Within HISS, CaRh2Zn2B [P4/mmm] is found to have a volume per atom of 16 Å^3/atom.